Relaxed structures from a DFT study of an O vacancy near the interface of HfSiO4 on Si(001)

They can include metastable forms and reference structures, such as a clean host or a free molecule. Learned potentials proposed many of the starting structures, and made any amorphous part.

A reaction's end (H6Hf19O87Si123), relaxed in HSE06:
235
Lattice="10.8885 0 0 0 10.8885 0 -1.2979 0.0441 32.6726" pbc="T T T"
O 1.204 3.945 0.101
O 3.604 6.825 0.096
O 9.259 1.436 0.166
Si 4.83 5.775 0.442
Si 0.25 5.229 0.476
Si 5.624 10.249 0.452
Si 8.113 2.503 0.641
Si 7.434 8.667 0.643
Si 10.358 0.351 0.709
Si 2.552 7.928 0.73
Si 2.285 2.894 0.766
Si 9.33 4.189 1.744
Si 6.486 1.244 1.77
Si 6.457 6.881 1.799
Si 3.851 4.162 1.916
Si 3.846 9.535 1.861
Si 9.191 9.583 1.902
Si 1.049 1.421 2.06
Si 1.108 6.737 2.071
Si 7.897 5.505 3.095
Si 2.48 0.01 3.239
Si 5.203 2.698 3.155
Si 10.567 8.188 3.232
Si 7.86 0.042 3.289
Si 10.588 2.86 3.298
Si 5.134 8.162 3.284
Si 2.515 5.444 3.393
Si 6.573 4.102 4.5
Si 3.819 1.402 4.581
Si 9.232 1.442 4.606
Si 9.2 6.833 4.571
Si 1.091 9.541 4.574
Si 6.507 9.546 4.625
Si 1.089 4.119 4.691
Si 3.832 6.844 4.702
Si 10.626 0.052 5.916
Si 5.231 5.447 5.941
Si 5.159 0.044 5.962
Si 2.457 2.729 5.984
Si 7.889 2.79 5.955
Si 10.588 5.51 5.964
Si 2.437 8.218 5.987
Si 7.876 8.188 5.967
Si 1.086 1.376 7.334
Si 6.531 1.416 7.301
Si 3.836 4.117 7.298
Si 9.25 4.136 7.333
Si 6.543 6.819 7.346
Si 1.067 6.862 7.32
Si 3.801 9.583 7.342
Si 9.266 9.574 7.279
Si 7.901 0.041 8.633
Si 2.459 5.494 8.633
Si 2.446 0.042 8.713
Si -0.272 2.762 8.677
Si 5.188 2.775 8.666
Si 7.906 5.48 8.717
Si -0.273 8.234 8.666
Si 5.168 8.203 8.682
Si 3.837 1.428 10.023
Si 9.23 1.396 10.02
Si 1.12 4.138 10.004
Si 3.786 6.846 10.034
Si 9.273 6.875 10.033
Si 6.56 9.573 10.02
Si 6.524 4.119 10.067
Si 1.083 9.558 10.061
Si -0.298 0.043 11.376
Si 5.203 0.065 11.363
Si 7.866 2.725 11.412
Si 2.509 2.817 11.368
Si -0.232 5.513 11.352
Si 5.155 5.507 11.4
Si 2.446 8.199 11.428
Si 7.909 8.216 11.401
Si 1.12 1.431 12.625
Si 9.266 4.147 12.645
Si 3.862 9.595 12.712
Si 6.497 1.38 12.831
Si 3.837 4.159 12.812
Si 1.091 6.826 12.805
Si 6.518 6.868 12.75
Si 9.25 9.581 12.78
Si -0.206 2.816 13.931
Si 2.472 0.095 13.981
Si 7.87 5.428 14.021
Si -0.297 8.193 14.134
Si 5.219 8.295 14.134
Si 5.16 2.785 14.213
Si 2.488 5.516 14.202
Si 7.86 10.879 14.18
Si 9.325 1.467 15.24
Si 1.185 9.592 15.342
Si 1.065 4.105 15.446
Si 9.106 6.848 15.403
Si 3.684 1.439 15.497
Si 6.611 4.103 15.547
Si 3.906 6.917 15.52
Si 6.571 9.531 15.706
Si -0.121 0.203 16.529
Si -0.54 5.326 16.611
Si 5.66 5.913 16.701
Si 8.341 2.949 16.75
Si 2.809 8.607 16.757
Si 4.942 10.867 16.809
Si 1.995 2.475 16.883
Si 7.385 7.553 16.907
O 9.324 4.191 17.197
O 0.9 1.28 17.271
O 3.905 9.705 17.474
H 10.002 10.355 17.566
O 0.095 6.179 17.837
O 5.327 0.894 18.12
O 8.196 2.03 18.061
H 5.257 5.54 18.078
O 2.137 8.297 18.209
O 2.265 2.996 18.392
O 7.779 7.463 18.498
Hf 0.651 7.34 19.267
O 3.097 0.691 19.625
Si 4.72 1.046 19.607
H 8.945 5.236 19.743
O 9.917 8.714 19.686
O -0.247 0.497 19.822
Hf 8.781 1.555 19.894
Hf 3.243 9.46 19.892
Hf 1.428 2.162 20.027
O -0.337 3.216 20.115
O 4.184 7.764 20.058
O 7.505 0.188 20.209
O 1.977 6.312 20.214
O 5.026 2.472 20.256
O 4.333 5.063 20.254
O 1.307 9.253 20.309
H -0.691 6.527 20.38
Hf 8.4 7.279 20.382
O 5.154 10.562 20.446
Si -0.184 9.895 20.489
O 8.041 3.256 20.639
Si 9.348 4.175 20.715
Si 3.521 6.405 20.685
Si 4.195 3.652 21.032
O 2.642 3.235 21.11
O 7.567 8.901 21.266
Si 6.591 10.288 21.401
O 7.133 6.173 21.68
O 1.363 0.976 21.912
O -0.584 9.89 22.041
O 9.336 1.57 22.103
O 3.154 9.779 22.052
O 9.768 4.777 22.155
O 3.572 6.609 22.265
O 9.289 7.405 22.415
O 4.873 3.893 22.517
O 6.897 0.548 22.559
O 5.707 9.224 22.57
Si 2.638 0.303 22.726
O 3.795 1.366 22.937
Si 7.998 1.624 23.085
Si 9.622 6.024 23.199
Hf 7.315 7.969 23.18
Hf -0.211 0.367 23.322
Hf 6.57 5.006 23.315
Hf 4.102 8.18 23.316
O 7.32 3.059 23.388
O 5.703 6.925 23.852
O 2.055 7.957 24.005
O 8.252 5.877 24.085
O 0.077 6.061 24.072
O 1.82 10.869 24.102
Hf 4.571 2.675 24.212
O 8.854 0.941 24.334
O 7.791 9.102 24.663
Si 1.314 6.763 24.834
O -0.277 9.987 24.948
O 5.652 1.269 25.013
O 5.627 4.36 25.174
O 2.427 5.64 25.211
O 3.928 9.167 25.171
O 3.008 3.1 25.339
Hf 1.688 9.383 25.708
Hf 8.814 10.281 25.789
O 0.881 7.622 26.134
Si 2.519 4.372 26.212
Si 5.878 1.061 26.575
Si 4.478 9.239 26.697
O 7.408 0.631 26.924
O 1.065 4.252 26.936
O 9.795 1.146 26.952
O 5.606 8.141 27.073
O 5.013 10.704 27.073
Hf 5.701 4.393 27.213
O 1.162 10.602 27.189
O 5.61 2.464 27.295
O 3.581 4.596 27.448
O 8.955 9.15 27.411
O 3.112 9.069 27.527
O 7.615 4.691 27.739
Si 0.179 0.746 27.809
O 1.105 1.982 28.39
Si 5.768 7.629 28.626
Hf 8.384 1.069 28.673
O 5.17 6.118 28.655
Hf 0.583 4.07 28.777
O 9.555 3.185 28.88
Si 8.451 8.87 28.909
Si 8.634 4.572 28.985
O 7.351 7.669 28.998
O 3.504 0.813 29.067
O -0.935 5.58 29.069
O -0.61 0.275 29.178
O 7.83 10.245 29.477
Si 2.278 1.666 29.573
O 5.242 3.786 29.558
O 1.601 5.688 29.649
O 4.873 8.539 29.592
Hf 3.667 5.016 29.708
Hf 3.325 9.756 29.682
O 7.165 2.056 29.786
O -1.11 8.481 29.828
O 2.384 3.279 29.878
O 1.587 8.762 29.933
O 7.716 4.529 30.328
Si 6.544 3.379 30.434
Hf 0.159 6.994 30.404
O 1.548 0.65 30.611
Hf 0.164 10.081 30.745
O 3.956 5.373 31.597
O 3.839 10.25 31.577
O -0.955 6.09 31.741
H 6.569 8.311 31.95
O 6.123 3.179 31.971
O 0.401 8.41 32.064
O -1.044 10.778 32.072
H 1.682 2.239 32.338
